Relaxed structures from a DFT study of CH3OH adsorbed on Rh(211) precovered with 1.7 acac per nm²

They can include metastable forms and reference structures, such as a clean host or a free molecule. Learned potentials proposed many of the starting structures, and made any amorphous part.

A slab (C16H25O7Rh120), relaxed in rev-vdW-DF2 with the first 60 atoms held:
168
Lattice="13.4753 0 0 -2.6951 13.2031 0 0 0 25" pbc="T T F"
Rh 6.738 0 6
Rh -0.27 1.32 6
Rh 6.199 2.641 6
Rh -0.808 3.961 6
Rh 5.66 5.281 6
Rh -1.347 6.601 6
Rh 5.121 7.922 6
Rh -1.887 9.242 6
Rh 4.582 10.562 6
Rh -2.426 11.883 6
Rh 2.156 0.44 6.778
Rh 8.624 1.76 6.778
Rh 1.617 3.081 6.778
Rh 8.085 4.401 6.778
Rh 1.078 5.721 6.778
Rh 7.546 7.042 6.778
Rh 0.539 8.362 6.778
Rh 7.007 9.682 6.778
Rh 0 11.002 6.778
Rh 6.468 12.323 6.778
Rh 11.05 0.88 7.556
Rh 4.043 2.2 7.556
Rh 10.511 3.521 7.556
Rh 3.504 4.841 7.556
Rh 9.972 6.161 7.556
Rh 2.965 7.482 7.556
Rh 9.433 8.802 7.556
Rh 2.426 10.122 7.556
Rh 8.894 11.443 7.556
Rh 1.887 12.763 7.556
Rh 0 0 8.334
Rh 6.468 1.32 8.334
Rh -0.539 2.641 8.334
Rh 5.929 3.961 8.334
Rh -1.078 5.281 8.334
Rh 5.39 6.601 8.334
Rh -1.617 7.922 8.334
Rh 4.851 9.242 8.334
Rh -2.156 10.562 8.334
Rh 4.312 11.883 8.334
Rh 8.894 0.44 9.112
Rh 1.887 1.76 9.112
Rh 8.355 3.081 9.112
Rh 1.347 4.401 9.112
Rh 7.816 5.721 9.112
Rh 0.808 7.042 9.112
Rh 7.277 8.362 9.112
Rh 0.27 9.682 9.112
Rh 6.738 11.002 9.112
Rh -0.269 12.323 9.112
Rh 4.312 0.88 9.89
Rh 10.78 2.2 9.89
Rh 3.773 3.521 9.89
Rh 10.241 4.841 9.89
Rh 3.234 6.161 9.89
Rh 9.702 7.482 9.89
Rh 2.695 8.802 9.89
Rh 9.163 10.122 9.89
Rh 2.156 11.443 9.89
Rh 8.624 12.763 9.89
Rh 13.19 1.317 10.642
Rh 5.646 5.277 10.645
Rh 5.101 7.918 10.647
Rh 11.038 11.877 10.647
Rh 6.171 2.637 10.655
Rh 12.642 3.96 10.653
Rh 12.101 6.598 10.653
Rh 11.566 9.236 10.657
Rh 4.555 10.561 10.656
Rh 4.021 13.197 10.654
Rh 2.146 0.429 11.413
Rh 8.589 1.756 11.402
Rh 1.601 3.075 11.39
Rh 8.058 4.388 11.408
Rh 1.051 5.72 11.393
Rh 7.536 7.041 11.395
Rh 0.511 8.362 11.397
Rh 6.979 9.679 11.395
Rh -0.028 11.004 11.43
Rh 6.445 12.321 11.393
Rh 11.04 0.889 12.192
Rh 4.047 2.213 12.237
Rh 10.514 3.495 12.238
Rh 3.51 4.849 12.181
Rh 9.973 6.139 12.213
Rh 2.961 7.488 12.209
Rh 9.435 8.828 12.218
Rh 2.428 10.112 12.243
Rh 8.897 11.448 12.175
Rh 1.884 12.756 12.203
Rh 0.019 0.013 12.984
Rh 6.466 1.325 13.025
Rh -0.52 2.64 13.001
Rh 5.917 3.969 13.035
Rh -1.071 5.28 13.039
Rh 5.427 6.614 12.995
Rh 11.853 7.913 13.039
Rh 4.857 9.244 13.011
Rh 11.307 10.561 13.025
Rh 4.326 11.887 13.035
Rh 8.864 0.44 13.687
Rh 1.883 1.782 13.68
Rh 8.331 3.075 13.703
Rh 1.324 4.403 13.671
Rh 7.803 5.722 13.696
Rh 0.776 7.035 13.688
Rh 7.285 8.376 13.697
Rh 0.243 9.641 13.687
Rh 6.713 10.996 13.681
Rh -0.296 12.335 13.761
Rh 3.252 6.156 14.438
Rh 9.652 7.467 14.421
Rh 8.611 12.753 14.414
Rh 4.311 0.881 14.451
Rh 10.802 2.155 14.474
Rh 3.716 3.541 14.503
Rh 10.191 4.854 14.466
Rh 2.681 8.768 14.485
Rh 9.117 10.127 14.527
Rh 2.091 11.423 14.49
O -0.819 12.095 15.822
H 0.516 1.892 16.185
H 6.051 8.088 16.237
H -0.56 3.307 16.349
H 5.081 9.591 16.292
H 10.504 12.91 16.267
C 9.441 13.179 16.318
O 4.356 0.518 16.422
C 11.884 1.412 16.423
O 3.39 4.073 16.43
H 5.067 5.979 16.419
C 4.039 6.358 16.409
O 9.058 10.828 16.44
C 3.007 5.346 16.501
C 3.909 7.797 16.498
C -0.108 11.319 16.521
C 1.347 11.305 16.513
C 8.534 12.06 16.497
C 2.168 12.508 16.515
H 4.241 13.063 16.489
O 10.689 1.941 16.594
O 10.206 4.569 16.613
H 0.9 4.985 16.573
O 2.781 8.437 16.572
C -0.385 2.277 16.687
C 5.182 8.578 16.704
H 6.495 11.445 16.706
H 10.453 3.605 16.767
H 1.796 10.447 17.02
H 12.059 5.451 17.096
C 1.65 5.59 17.104
H 1.373 6.65 17.061
H 3.942 11.399 17.093
C 3.565 12.429 17.081
H 6.776 13.183 17.071
H -0.481 9.326 17.169
C 7.187 12.17 17.156
H 10.594 6.458 17.307
H -1.901 10.423 17.298
C 11.008 5.447 17.422
C -0.813 10.347 17.425
H -0.186 2.286 17.775
H 5.374 8.654 17.79
H 3.55 12.821 18.113
H 1.672 5.258 18.158
H 7.298 11.915 18.225
H 10.938 5.137 18.476
H -0.531 10.521 18.475

A slab (C16H25O7Rh120), relaxed in rev-vdW-DF2 with the first 60 atoms held:
168
Lattice="13.4753 0 0 -2.6951 13.2031 0 0 0 25" pbc="T T F"
Rh 6.738 0 6
Rh -0.27 1.32 6
Rh 6.199 2.641 6
Rh -0.808 3.961 6
Rh 5.66 5.281 6
Rh -1.347 6.601 6
Rh 5.121 7.922 6
Rh -1.887 9.242 6
Rh 4.582 10.562 6
Rh -2.426 11.883 6
Rh 2.156 0.44 6.778
Rh 8.624 1.76 6.778
Rh 1.617 3.081 6.778
Rh 8.085 4.401 6.778
Rh 1.078 5.721 6.778
Rh 7.546 7.042 6.778
Rh 0.539 8.362 6.778
Rh 7.007 9.682 6.778
Rh 0 11.002 6.778
Rh 6.468 12.323 6.778
Rh 11.05 0.88 7.556
Rh 4.043 2.2 7.556
Rh 10.511 3.521 7.556
Rh 3.504 4.841 7.556
Rh 9.972 6.161 7.556
Rh 2.965 7.482 7.556
Rh 9.433 8.802 7.556
Rh 2.426 10.122 7.556
Rh 8.894 11.443 7.556
Rh 1.887 12.763 7.556
Rh 0 0 8.334
Rh 6.468 1.32 8.334
Rh -0.539 2.641 8.334
Rh 5.929 3.961 8.334
Rh -1.078 5.281 8.334
Rh 5.39 6.601 8.334
Rh -1.617 7.922 8.334
Rh 4.851 9.242 8.334
Rh -2.156 10.562 8.334
Rh 4.312 11.883 8.334
Rh 8.894 0.44 9.112
Rh 1.887 1.76 9.112
Rh 8.355 3.081 9.112
Rh 1.347 4.401 9.112
Rh 7.816 5.721 9.112
Rh 0.808 7.042 9.112
Rh 7.277 8.362 9.112
Rh 0.27 9.682 9.112
Rh 6.738 11.002 9.112
Rh -0.269 12.323 9.112
Rh 4.312 0.88 9.89
Rh 10.78 2.2 9.89
Rh 3.773 3.521 9.89
Rh 10.241 4.841 9.89
Rh 3.234 6.161 9.89
Rh 9.702 7.482 9.89
Rh 2.695 8.802 9.89
Rh 9.163 10.122 9.89
Rh 2.156 11.443 9.89
Rh 8.624 12.763 9.89
Rh 13.19 1.317 10.642
Rh 5.646 5.277 10.645
Rh 5.101 7.918 10.647
Rh 11.038 11.877 10.646
Rh 6.171 2.637 10.655
Rh 12.642 3.96 10.653
Rh 12.101 6.598 10.653
Rh 11.566 9.236 10.657
Rh 4.555 10.561 10.656
Rh 4.021 13.197 10.654
Rh 2.145 0.429 11.412
Rh 8.589 1.755 11.402
Rh 1.601 3.075 11.39
Rh 8.058 4.388 11.408
Rh 1.051 5.72 11.393
Rh 7.536 7.041 11.395
Rh 0.511 8.361 11.396
Rh 6.979 9.679 11.395
Rh -0.028 11.003 11.43
Rh 6.445 12.321 11.392
Rh 11.04 0.889 12.192
Rh 4.047 2.213 12.237
Rh 10.514 3.495 12.238
Rh 3.51 4.849 12.181
Rh 9.974 6.139 12.213
Rh 2.961 7.487 12.209
Rh 9.435 8.828 12.217
Rh 2.428 10.112 12.243
Rh 8.897 11.448 12.175
Rh 1.884 12.756 12.202
Rh 0.018 0.013 12.984
Rh 6.466 1.324 13.025
Rh -0.52 2.64 13.001
Rh 5.916 3.969 13.035
Rh -1.071 5.28 13.039
Rh 5.427 6.613 12.995
Rh 11.853 7.912 13.039
Rh 4.857 9.244 13.011
Rh 11.307 10.561 13.025
Rh 4.326 11.887 13.035
Rh 8.864 0.44 13.687
Rh 1.883 1.781 13.68
Rh 8.331 3.075 13.703
Rh 1.324 4.403 13.67
Rh 7.803 5.722 13.696
Rh 0.776 7.035 13.688
Rh 7.285 8.376 13.697
Rh 0.243 9.64 13.687
Rh 6.713 10.996 13.681
Rh -0.296 12.334 13.759
Rh 3.253 6.155 14.438
Rh 9.652 7.466 14.421
Rh 8.611 12.753 14.414
Rh 4.311 0.88 14.452
Rh 10.802 2.155 14.475
Rh 3.716 3.54 14.503
Rh 10.19 4.853 14.467
Rh 2.681 8.768 14.484
Rh 9.117 10.127 14.527
Rh 2.091 11.421 14.489
O -0.82 12.092 15.82
H 0.515 1.897 16.182
H 6.063 8.063 16.234
H 5.104 9.573 16.278
H 10.506 12.912 16.264
C 9.443 13.18 16.316
O 4.362 0.509 16.421
C 11.884 1.413 16.422
H -0.563 3.31 16.354
O 3.377 4.069 16.429
H 5.065 5.964 16.422
C 4.04 6.349 16.411
O 9.062 10.828 16.44
C 3.001 5.344 16.501
C 3.919 7.789 16.498
C -0.11 11.31 16.513
C 1.344 11.296 16.51
C 8.538 12.06 16.497
C 2.169 12.496 16.514
H 4.244 13.045 16.492
O 10.688 1.94 16.594
O 10.195 4.565 16.613
H 0.89 5.002 16.565
O 2.795 8.436 16.57
C -0.386 2.279 16.688
C 5.197 8.563 16.697
H 6.499 11.441 16.711
H 10.446 3.602 16.767
H 1.792 10.436 17.016
H 12.042 5.45 17.115
C 1.644 5.596 17.102
H 1.377 6.659 17.065
H -0.505 9.306 17.108
H 3.938 11.38 17.093
C 3.565 12.412 17.082
H 6.779 13.181 17.072
C 7.192 12.169 17.158
H 10.573 6.456 17.308
H -1.907 10.418 17.286
C 10.987 5.446 17.43
C -0.819 10.324 17.4
H -0.185 2.284 17.776
H 5.389 8.646 17.783
H 3.55 12.802 18.114
H 1.661 5.256 18.153
H 7.305 11.917 18.228
H 10.906 5.138 18.483
H -0.521 10.463 18.451

A slab (C16H25O7Rh120), relaxed in rev-vdW-DF2 with the first 60 atoms held:
168
Lattice="13.4753 0 0 -2.6951 13.2031 0 0 0 25" pbc="T T F"
Rh 6.738 0 6
Rh -0.27 1.32 6
Rh 6.199 2.641 6
Rh -0.808 3.961 6
Rh 5.66 5.281 6
Rh -1.347 6.601 6
Rh 5.121 7.922 6
Rh -1.887 9.242 6
Rh 4.582 10.562 6
Rh -2.426 11.883 6
Rh 2.156 0.44 6.778
Rh 8.624 1.76 6.778
Rh 1.617 3.081 6.778
Rh 8.085 4.401 6.778
Rh 1.078 5.721 6.778
Rh 7.546 7.042 6.778
Rh 0.539 8.362 6.778
Rh 7.007 9.682 6.778
Rh 0 11.002 6.778
Rh 6.468 12.323 6.778
Rh 11.05 0.88 7.556
Rh 4.043 2.2 7.556
Rh 10.511 3.521 7.556
Rh 3.504 4.841 7.556
Rh 9.972 6.161 7.556
Rh 2.965 7.482 7.556
Rh 9.433 8.802 7.556
Rh 2.426 10.122 7.556
Rh 8.894 11.443 7.556
Rh 1.887 12.763 7.556
Rh 0 0 8.334
Rh 6.468 1.32 8.334
Rh -0.539 2.641 8.334
Rh 5.929 3.961 8.334
Rh -1.078 5.281 8.334
Rh 5.39 6.601 8.334
Rh -1.617 7.922 8.334
Rh 4.851 9.242 8.334
Rh -2.156 10.562 8.334
Rh 4.312 11.883 8.334
Rh 8.894 0.44 9.112
Rh 1.887 1.76 9.112
Rh 8.355 3.081 9.112
Rh 1.347 4.401 9.112
Rh 7.816 5.721 9.112
Rh 0.808 7.042 9.112
Rh 7.277 8.362 9.112
Rh 0.27 9.682 9.112
Rh 6.738 11.002 9.112
Rh -0.269 12.323 9.112
Rh 4.312 0.88 9.89
Rh 10.78 2.2 9.89
Rh 3.773 3.521 9.89
Rh 10.241 4.841 9.89
Rh 3.234 6.161 9.89
Rh 9.702 7.482 9.89
Rh 2.695 8.802 9.89
Rh 9.163 10.122 9.89
Rh 2.156 11.443 9.89
Rh 8.624 12.763 9.89
Rh 6.188 2.638 10.642
Rh 5.642 5.278 10.646
Rh 11.574 9.237 10.646
Rh 11.029 11.879 10.647
Rh 13.179 1.319 10.658
Rh 12.646 3.955 10.654
Rh 12.102 6.598 10.655
Rh 5.093 7.922 10.651
Rh 4.555 10.556 10.654
Rh 4.022 13.199 10.652
Rh 2.128 0.436 11.393
Rh 8.601 1.764 11.426
Rh 1.592 3.078 11.392
Rh 8.077 4.391 11.416
Rh 1.047 5.714 11.401
Rh 7.523 7.035 11.394
Rh 0.514 8.354 11.407
Rh 6.983 9.682 11.39
Rh -0.015 11.001 11.393
Rh 6.44 12.325 11.397
Rh 11.053 0.869 12.246
Rh 4.044 2.209 12.173
Rh 10.508 3.514 12.205
Rh 3.502 4.832 12.209
Rh 9.978 6.178 12.237
Rh 2.967 7.456 12.222
Rh 9.438 8.809 12.181
Rh 2.421 10.143 12.223
Rh 8.888 11.451 12.207
Rh 1.887 12.784 12.217
Rh 0.011 -0.001 13.012
Rh 6.467 1.326 13.007
Rh -0.524 2.648 13.042
Rh 5.951 3.975 12.986
Rh -1.079 5.283 13.023
Rh 5.39 6.602 13.01
Rh 11.853 7.927 13.038
Rh 4.855 9.243 13.042
Rh -2.124 10.569 13
Rh 4.311 11.882 13.028
Rh 8.87 0.406 13.687
Rh 1.86 1.76 13.675
Rh 1.323 4.399 13.692
Rh 7.808 5.745 13.681
Rh 0.798 7.034 13.703
Rh 7.245 8.363 13.669
Rh 0.26 9.678 13.699
Rh 6.702 10.997 13.683
Rh -0.273 12.324 13.688
Rh 8.331 3.09 13.764
Rh 4.275 0.895 14.443
Rh 10.241 4.851 14.447
Rh 2.635 8.787 14.421
Rh 9.163 10.113 14.428
Rh 10.743 2.185 14.482
Rh 3.795 3.493 14.454
Rh 3.213 6.132 14.497
Rh 9.641 7.504 14.504
Rh 2.126 11.422 14.473
Rh 8.614 12.727 14.487
O 7.88 2.857 15.85
H 6.614 5.453 16.148
H -1.649 12.189 16.137
H 0.033 0.432 16.407
O 4.127 1.328 16.442
C 8.642 2.005 16.415
H 5.711 3.304 16.359
C 4.668 3.643 16.399
O 10.227 4.571 16.435
H 5.598 6.924 16.367
O 9.308 8.041 16.428
H 10.929 9.992 16.435
C 9.891 10.343 16.41
H 7.115 0.491 16.473
C 10.078 2.148 16.544
C 3.681 2.597 16.518
C 10.808 3.4 16.549
H -0.626 4.07 16.47
C 4.495 5.081 16.492
H 6.781 8.884 16.538
C 8.886 9.303 16.495
C 9.72 11.782 16.49
H 1.593 2.139 16.647
O 3.355 5.696 16.558
O 2.055 11.824 16.647
O 8.572 12.388 16.574
C 5.754 5.886 16.687
C -2.501 12.593 16.711
H 1.736 12.752 16.78
H 10.582 1.308 17.029
H 7.205 10.561 17.018
C 7.989 0.81 17.059
H 12.656 2.408 17.114
C 12.218 3.413 17.086
H 2.006 3.826 17.108
C 7.511 9.51 17.071
C 2.331 2.78 17.151
H 0.236 10.896 17.163
H 6 13.181 17.184
H 1.73 9.929 17.36
C 1.29 10.927 17.478
H 6.007 5.881 17.763
H -2.242 12.567 17.785
H 7.63 1.112 18.059
H 12.199 3.828 18.109
H 7.527 9.186 18.127
H 2.393 2.464 18.209
H 1.367 11.247 18.528
